Computed values

first intermediate in the aqueous cleavage of the Si-Si bond of SiH(SiH3)2-SiH3 (a cluster model of silicon) by OH⁻ with N(CH3)4⁺, 3 further explicit waters, etchant at 1 mol/L, its parts already together, associative path; at this point: adduct
functional: B3LYP-D4/C-PCM
silicon–silicon separation along the bond to the leaving group: 2.572 Å
Si–O distance to the incoming group: 1.854 Å
∠(new ligand–central atom–leaving group): 171 °

InSb, H<sub>i</sub> defect
functional: DD-RSH-CAM
remark: this method missed its lab check
highest stable charge state: 1 e
lower limit of the stable charge states: 0.00 e

PbZrO<sub>3</sub> in No. 55, Au<sub>Zr</sub> defect
functional: DD-RSH-CAM
remark: this charge state isn't settled
minimum Au–O interatomic distance in charge state +1: 1.96 Å
gold displacement from the lattice site in the +1 charge state: 0.16 Å
minimum Au–O interatomic distance in charge state -1: 1.99 Å
gold displacement from the lattice site in the -1 charge state: 0.15 Å
minimum Au–O interatomic distance in charge state -3: 2.00 Å
gold displacement from the lattice site in the -3 charge state: 1.13 Å

cubic ReO<sub>3</sub>, r²SCAN geometry
functional: HSE06 + Boltzmann transport with a constant relaxation time
remark: the same calculation in r2SCAN missed its lab check on Hall coefficients for a constant mean free path
295 K ordinary Hall coeff. (low field, − for electrons, + for holes): -2.51 ×10⁻¹⁰ m³/C

amorphous InGaZnO4 (cooled at 270 K/ps), Ga atom (bonded to 4 O; 2.67 Å from the defect) at interstitial H (charge +1; as a hydroxyl; nearest metals Ga at 2.3 Å, In at 2.5 Å, Ga at 2.5 Å, Zn at 2.6 Å and Ga at 2.7 Å)
functional: r2SCAN
remark: such values missed their lab check; a learned potential made the glass
⁷¹Ga NMR quadrupolar coupling parameter C_Q: 18.0 MHz
asymmetry η<sub>Q</sub> of the quadrupole coupling tensor: 0.69

titanium-doped Hf<sub>0.5</sub>Zr<sub>0.5</sub>O<sub>2</sub> in the polar Pca2_1 phase, Ti on 6.25% of cation sites, (111) epitaxial film, 0% biaxial strain, alloy modeled by one Hf<sub>15</sub>Zr<sub>15</sub>Ti<sub>2</sub>O<sub>64</sub> SQS
functional: r2SCAN+rVV10
crystal volume per cation-sublattice site: 33.20 Å³
mean displacement of the anions along the polar axis from the cubic fluorite positions: 0.283 Å
mean in-plane stress (tensile positive): -0.2 GPa

bare (100) face of TiN, Cl atom (bonded to Mo, and to Ti of the surface; one of 2 alike) of intact adsorbed MoO2Cl2, coverage = 0.86/nm2
functional: RPBE ΔSCF on r2SCAN+rVV10 geometries
remark: its lab check passed, but had no case like this
BE(Cl 2p3/2) relative to the Fermi edge with single-line experimental calibration: 198.93 eV

AuCu3-type LaSn<sub>3</sub>, r²SCAN geometry
functional: r2SCAN + Boltzmann transport with a constant relaxation time
remark: this method missed its lab check on Hall coefficients for a constant mean free path
295 K ordinary Hall coeff. (low field, − for electrons, + for holes): -0.585 ×10⁻¹⁰ m³/C

amorphous SiO<sub>2</sub> surface at a coverage of 4.1 OH per nm², Si atom (in Cl3Si2; bonded to Si, and to 3 O of the surface) of the adsorbed product of the step O-H* + (O)2Si(SiCl3)Cl* → (O)3Si(SiCl3)* + HCl (earlier: Si2Cl6 binds at O-H and loses Cl as HCl, then the grafted group loses Cl as HCl to another O-H; SiCl3 = trichlorosilyl), coverage = 0.69/nm2
functional: r2SCAN ΔSCF on r2SCAN+rVV10 geometries
remark: not checked against measurements; one small patch, and a learned potential made the glass; the surface is metastable, as it has a lower form; the product may have lower forms
ΔE<sub>B</sub>(Si 2p3/2) relative to Si coordinated by 3 Cl and one Si in Si<sub>2</sub>Cl<sub>6</sub> gas: -0.43 eV
Si 2p3/2 chemical shift in the initial-state approximation, referenced to silicon bonded to 3 Cl and one Si in the free Si<sub>2</sub>Cl<sub>6</sub> molecule: -0.15 eV
relaxation contribution to the Si 2p3/2 chemical shift, referenced to silicon bonded to 3 Cl and one Si in the free Si<sub>2</sub>Cl<sub>6</sub> molecule: -0.28 eV

fluorine adatom on the (110) face of IrAl with both aluminum and iridium in the terminating layer
functional: rev-vdW-DF2
change in zero-point energy upon adsorption: 0.05 eV
net Bader charge of the adsorbate: -0.88 e
ΔΦ upon adsorption (1 adsorbate per 1.02 nm²): 0.53 eV
largest harmonic frequency of the adsorbed species: 566 cm⁻¹

BN in F-43m, O on N's site next to a vacancy of B, in its lowest form at each charge
functional: DD-r2SCAN
remark: not checked against measurements
min eig(P<sub>ij</sub>), elastic dipole tensor, q = -2, E<sub>F</sub> − E<sub>VBM</sub> = 0 (positive for expansion): 4.0 eV
median eigenvalue of P<sub>ij</sub> for q = -2 and E<sub>F</sub> = E<sub>v</sub> (positive = lattice expansion): 5.8 eV
largest elastic dipole eigenvalue at charge -2, Fermi energy at the valence-band maximum (positive if the lattice expands): 5.8 eV

W, migration of the N interstitial, path: the lowest for long-range travel
functional: r2SCAN
remark: the same calculation in PBEsol missed its lab check
pressure derivative of the migration barrier, dE_m/dP: 1.5 Å³
lowest slope of migration energy vs. tensile biaxial strain in the (110) plane among hop orientations: -57 meV/%
biaxial strain sensitivity of the activation energy for migration, (110) plane, tension positive, signed maximum over orientations: 6 meV/%
smallest signed change in migration barrier per unit tensile strain over all orientations, uniaxial stress along [100]: -43 meV/%
highest change in migration barrier per unit tensile strain over all orientations, uniaxial stress along [100]: 44 meV/%

an isolated pair of neutral S and Nb atoms, lowest electronic state found, relative to the separate atoms
functional: scalar-relativistic Hartree-Fock
remark: not checked against measurements
E<sub>int</sub> at R = 1.1 Å: 76.25 eV
E<sub>int</sub> at R = 1.2 Å: 49.63 eV
E<sub>int</sub> at R = 1.3 Å: 32.07 eV
E<sub>int</sub> at R = 1.4 Å: 20.03 eV
E<sub>int</sub> at R = 1.5 Å: 11.93 eV
E<sub>int</sub> at R = 1.6 Å: 6.414 eV

loss of one H atom from adsorbed CH<sub>3</sub>CH<sub>2</sub>C(O)CCCHCHCH to the Mo(321) surface, leaving CH<sub>3</sub>CH<sub>2</sub>C(O)CCCHCHC* and H*
functional: rev-vdW-DF2
length of the breaking C-H bond in the transition state: 1.46 Å
TS imaginary mode frequency with a frozen slab (absolute value): 790 cm⁻¹
total net Bader charge of the adsorbed species in the TS geometry: -2.86 e
zero-point energy correction to the forward activation energy: -0.10 eV

Ru(acac)2(CO)2 adsorbed on Ru(0001) precovered with 1.3 acac per nm², 1.59 nm² cell, acac: acetylacetonate
functional: rev-vdW-DF2
net Bader charge of the adsorbate: -1.43 e
adsorption-induced work function shift Δφ: -0.66 eV
largest harmonic frequency of the adsorbed species: 3116 cm⁻¹

initially bare bixbyite In2O3(111), after replacing 10.1 O per nm² by S, 1.78 nm² cell
functional: RPBE//r2SCAN+rVV10
remark: a rebuilt layer, which a real surface needn't reach
modification-induced vacuum level shift, measured against the potential deep inside the slab: 1.12 eV

α-quartz GeO2 in P3121, interstitial Ta
functional: HSE06
remark: a lower state may be missing; spin-orbit coupling matters here, and is left out; less sure for a partly filled d or f shell; an unsure finite-size correction; a charge may not be stable; the host's gap may be too narrow; the guest may have taken a host atom's site; this method missed its lab check
charge-state transition level (5+/4+) referenced to the VBM: 1.07 eV
charge-state transition level (5+/4+) under the CBM: 4.78 eV

initially bare MgO(100), after replacing 0.7 O per nm² by 2 F each, 1.41 nm² slab cell
functional: r2SCAN+rVV10
n<sub>bb</sub>,broken per simulation cell: 0.0

NbPd<sub>2</sub> in No. 71
functional: PBEsol
remark: not checked against measurements
Sharvin conductance per unit area through the (001) plane: 0.601 ×10¹⁵ S/m²
Sharvin conductance per unit area through the (100) plane: 1.11 ×10¹⁵ S/m²
Sharvin conductance per unit area through the (010) plane: 0.957 ×10¹⁵ S/m²
Sharvin conductance per unit area through the (110) plane: 1.08 ×10¹⁵ S/m²
Sharvin conductance per unit area through the (101) plane: 1.08 ×10¹⁵ S/m²
Sharvin conductance per unit area through the (011) plane: 0.901 ×10¹⁵ S/m²

gas-phase reaction Zr(N(CH3)2)4 + cyclo[NHSiH2NHSiH2] → Zr(cyclo[NSiH2NHSiH2])(N(CH3)2)3 + HN(CH3)2, second reactant: a molecular model of a silazane ring of two Si; surface modeled: silicon nitride
functional: ωB97X-D3(BJ)
length of the reacting Zr–N bond in the first reactant: 2.05 Å
Mayer's bond order for the reacting zirconium-nitrogen bond in the first-listed reactant: 0.90
Zr Hirshfeld charge (first reactant): 0.67 e

gas-phase dissociative ionization e⁻ + AlH2Et → AlH2⁺ + C2H5 + 2 e⁻
functional: r2SCAN-D4//ωB97X-D3(BJ)
remark: not checked against measurements
thermodynamic energy threshold E<sub>thr</sub> at 0 K: 10.22 eV

the gas-phase dissociative electron attachment e⁻ + SbHCl2 → SbHCl + Cl⁻
functional: r2SCAN-D4//ωB97X-D3(BJ)
remark: not checked against measurements
thermodynamic energy threshold E<sub>thr</sub> at 0 K: -0.27 eV

reaction 3 Rh(acac)3(g) + 4 SiH3CH3(g) → Rh3Si4(s) + 9 CH3CCH(g) + 35/4 CH2CO(g) + 9/2 CO(g) + 12 H2(g) + 19/4 H2O(g), acac: acetylacetonate
functional: ωB97M-V with measured sublimation enthalpies and rev-vdW-DF2's formation energy of the solid
remark: this method missed its lab check
reaction enthalpy at 298 K: 26.19 eV

intermediate minimum on the potential energy surface for the gas-phase ligand exchange AlH(CH<sub>3</sub>)<sub>2</sub> + AlI<sub>3</sub> → Al(CH<sub>3</sub>)<sub>2</sub>I + AlHI<sub>2</sub>, singlet, both breaking and forming bonds present
functional: ωB97X-D3(BJ)
Al–H separation for the bond created by the reaction: 1.67 Å
Al–H Mayer BO (bond made in the reaction): 0.53

adsorbate layer of PF<sub>3</sub> on NiSi<sub>2</sub>(111) with Si termination, slab cell with a surface area of 1.15 nm²
functional: optB88-vdW//rev-vdW-DF2
remark: not checked against measurements; at best metastable in rev-vdW-DF2
integral adsorption energy per adsorbate at 0.9 nm⁻² (negative if bound): -0.03 eV

HfZrO4 in Pc, interstitial N, polar orthorhombic phase, Hf and Zr in alternate (001) planes, charge +2, spin 1/2, about C1 symmetry, nucleus: N with 2 O at 1.31 to 1.37 Å, 1 Zr at 2.16 Å and 1 Hf at 2.37 Å, part of the defect and with the most spin
functional: HSE06
¹⁴N principal hyperfine coupling constant (smallest in magnitude): 0.83 MHz
intermediate-magnitude principal value of the ¹⁴N hyperfine tensor: 2.08 MHz
largest-magnitude principal value of the ¹⁴N hyperfine tensor: 111 MHz
core polarisation term of the ¹⁴N isotropic HFCC: -36.1 MHz

Si2N2O in Cmc21, vacancy of O, charge -1, spin 1/2, about C1 symmetry, nucleus: Si with 1 O at 1.64 Å and 3 N at 1.72 to 1.74 Å, 3.18 Å from the atom with the most spin
functional: HSE06
remark: the isotropic part lacks core polarization
isotropic hyperfine constant a(²⁹Si): -60.5 MHz
anisotropic ²⁹Si hyperfine constant b (A∥ = a + 2b): -2.17 MHz

gallium zinc oxide (amorphous, 1 Ga per 5 Zn), O atom (bonded to 3 Zn; 3.91 Å from the defect) at interstitial H (charge -1; as a hydroxyl; nearest metals Zn at 2.4 Å, Zn at 2.4 Å, Zn at 2.4 Å, Ga at 2.9 Å and Zn at 2.9 Å)
functional: r2SCAN
remark: not checked against measurements; a learned potential made the glass; metals trap two of the electrons, and in HSE06 such forms are almost never as stable as charge +1; without the cell's charged background, about 0.2 eV higher per unit of positive charge; with the core hole its sign may differ
initial-state ΔBE(O 1s) vs. the O mean in the defect-free film: -0.22 eV
initial-state O 1s core-level shift (CLS) from the same atom's binding energy in the pristine structure: 0.14 eV

N-for-O substitution in amorphous In-Ga oxide with 1 In to every 1 Ga, on a host O site, original nearest neighbours Ga (1.84 Å), Ga (1.85 Å) and In (2.18 Å)
functional: DD-PBE0
remark: a learned potential made the glass; not checked against measurements, and a related check on crystals missed; a single hole may be bound too weakly; one site in one model
charge-state transition level (+/0) under the CBM: 1.98 eV
charge-state transition level (0/-) under the CBM: 1.43 eV
charge-state transition level (+/0) referenced to the VBM: 1.50 eV
charge-state transition level (0/-) referenced to the VBM: 2.05 eV

a-AlN, reaction Al-N + HBr → Al-Br + H-N of one molecule with one Al-N bond, reaction at one typical 1.9 Å bond, where the attacked Al has 4 N ligands and the departing N binds 4 Al at 112°, 116° and 121° to that bond
functional: PBE0-D3(BJ) on r2SCAN+rVV10 geometries
remark: a learned potential made the glass; the molecule falls apart with no barrier; the attacked bond doesn't fully break
calculated Γ–Γ gap of the periodic cell in the product configuration: 3.66 eV

bare TiSi<sub>2</sub> (001) substrate (C54 phase), Si atom (bonded to 3 H, and to Si and Ti of the surface) of intact adsorbed Si2H6, coverage = 0.64/nm2
functional: RPBE ΔSCF on r2SCAN+rVV10 geometries
remark: its lab check passed, but had no case like this; the thin slab distorts; the surface is metastable, as it has a lower form; partly dissociated, with a bond stretched by over 18%; at best metastable, as a reacted form is lower
BE(Si 2p3/2) relative to the Fermi edge with single-line experimental calibration: 99.95 eV
Si 2p3/2 chemical shift referenced to the substrate's own Si 2p3/2 line: 0.87 eV

Si, N<sub>Si</sub>–Vac<sub>Si</sub>, ground-state configuration in each charge state
functional: HSE06
remark: it may have changed its form
thermodynamic transition level +1/0 above the valence band edge for -2% biaxial strain on (001), in the most stable defect orientation: 0.002 eV
ε(+1/0) − E<sub>VBM</sub> for the lowest-energy orientation under [110] uniaxial stress at -1% strain: 0.073 eV